Q: What does HSE06 give for the LiLa2O3H(010) surface (space group Immm) (5.6 Å thin film)?
A: The computed minimum direct band gap is 2.640 eV.

Task: estimate the BEEF-vdW result for Sc2InSe (space group P63/mmc).
Answer: DOS near EF (about ±0.2 eV) 0.632 states/eV per atom

Q: What does PBEsol give for a neutral oxygen vacancy defect (VO) (site 1 of 4) in Ba2Ti5O9 (space group P4/mmm) (32-atom simulation cell)?
A: The DOS near EF (about ±0.4 eV) is 0.445 states/eV per atom.

Q: What does LDA give for an isolated sheet of ScTeI (space group Pmmn) (layer count 1)?
A: The hole effective mass (harmonic mean over directions) is 0.222 m0.